DFT results

Formula; Symmetry; System; Theory; Remark; Migration barrier (within the (001) plane) [eV]; Upper bound on the migration barrier (in all three dimensions) [eV]; Top of the highest hop in which the guest moves (above the lowest guest-vacancy pair) [eV]; Solute-vacancy binding energy (positive if they attract) [eV]
Os; P6_3/mmc, No. 194; vacancy-assisted Ti migration, replacing osmium, with an osmium-site vacancy as its partner; PBEsol on r²SCAN geometries; not checked against measurements; 3.23; 3.33; 1.55; 0.08